Q: What does HSE06 on r²SCAN geometries give for heavily magnesium-doped InAs (F-43m, 1.1×10²¹ dopant atoms/cm³ on 6.25% of the indium sites) (neutral dopants in a periodic supercell, lattice constants fixed at the undoped r2SCAN+rVV10 values, without SOC) (remark: not checked against measurements)?
A: The hole Fermi energy (E_v − E_F) with the acceptors replaced by host atoms and their holes compensated by jellium is 0.299 eV.